{"formula": "Hf5C4P", "sg": "Immm", "xc": "GGA-PBEsol", "density of electronic states g(E) within roughly 0.2 eV on either side of the Fermi level [states/eV per atom]": 0.165, "Voigt–Reuss–Hill shear modulus [GPa]": 165.7, "polycrystalline Young's modulus (Hill) [GPa]": 397.1, "polycrystalline Poisson's ratio ν (Hill average)": 0.198, "longitudinal sound velocity v_l (polycrystalline) [km/s]": 6.019, "transverse sound velocity v_t of the polycrystalline aggregate [km/s]": 3.692}
{"formula": "bismuth disulfide (BiS2)", "sg": "C2/m", "xc": "HSE06+D3", "D_calc [g/cm3]": 5.481, "⟨d_NN⟩ [angstrom]": 2.389, "lattice constant a [angstrom]": 12.13, "cell parameter along the b axis [angstrom]": 4.070, "c-axis lattice parameter [angstrom]": 7.297, "conventional unit cell angle β [deg]": 113.3}
{"formula": "YbBiO2", "sg": "R-3m", "xc": "r²SCAN", "volume per atom [Å³/atom]": 17}
{"formula": "Sc4AlInSi4", "sg": "P4/m", "xc": "r²SCAN", "density of electronic states g(E) within roughly 0.2 eV on either side of the Fermi level [states/eV per atom]": 0.333}
{"formula": "RbPbBi", "sg": "P63mc", "xc": "SevenNet-0 (machine-learned potential)", "frequency of the lowest Γ-point optical mode (negative values denote imaginary frequencies) [cm⁻¹]": 15.37}
{"formula": "ZnAs2Te", "sg": "R3m", "xc": "r2SCAN+D4", "reciprocal of the direction-averaged inverse hole effective mass [m_0]": 0.260}
{"formula": "NpNi2Si2", "sg": "I4/mmm", "xc": "HSE", "remark": "not the ground state", "magnetic moment [μB per atom]": 0.7}
{"formula": "Ga2SeSTe", "sg": "Cc", "case": "+4.5% shear, axes [010] and [001]", "xc": "HSE", "remark": "doubtful", "electron band mass [m_0]": 0.38}
{"formula": "elemental gallium (Ga)", "sg": "R-3m", "xc": "BEEF-vdW", "density of electronic states g(E) within roughly 0.2 eV on either side of the Fermi level [states/eV per atom]": 0.460}
{"formula": "ScAlSb2", "sg": "P63mc", "xc": "rev-vdW-DF2", "density of electronic states g(E) within roughly 0.2 eV on either side of the Fermi level [states/eV per atom]": 0.200}
{"formula": "B6P3AsSb2", "sg": "P3m1", "xc": "r2SCAN+D4", "volume per atom [Å³/atom]": 14}
{"formula": "Ti3VRu4", "sg": "P4/mmm", "xc": "r²SCAN", "density of electronic states g(E) within roughly 0.2 eV on either side of the Fermi level [states/eV per atom]": 0.517}
{"formula": "Ti3MoSi2", "sg": "P-3m1", "xc": "r²SCAN", "density of electronic states g(E) within roughly 0.2 eV on either side of the Fermi level [states/eV per atom]": 0.645}
{"formula": "NiCu4Ag4", "sg": "I4/mmm", "xc": "PET-OMat-S (machine-learned potential)", "single-crystal elastic constant C44 [GPa]": 58.55, "polycrystalline Poisson's ratio ν (Hill average)": 0.380, "longitudinal sound velocity v_l (polycrystalline) [km/s]": 4.062, "transverse sound velocity v_t of the polycrystalline aggregate [km/s]": 1.785, "Debye temperature derived from elastic moduli [K]": 246.8}
{"formula": "Bi3NbO7", "sg": "C2221", "xc": "mBEEF", "electron band mass [m_0]": 0.66}
{"formula": "PtTi4Al5", "sg": "P4/m", "xc": "PET-OMat-S (machine-learned potential)", "frequency of the lowest Γ-point optical mode (negative values denote imaginary frequencies) [cm⁻¹]": 64.69}